DFT results

formula; space group; system; functional; remark; isotropic ¹¹B hyperfine coupling a [MHz]; axial ¹¹B hyperfine coupling b (A∥ = a + 2b) [MHz]
cubic BN; F-43m; nitrogen–boron divacancy, charge +1, spin 1/2, about Cs symmetry, nucleus: B with 4 N at 1.52 to 1.58 Å, 1.52 Å from the atom with the most spin, mean of 2 alike; HSE06; in a test radical the isotropic part was over 25% off the all-electron value; -18.6; 3.06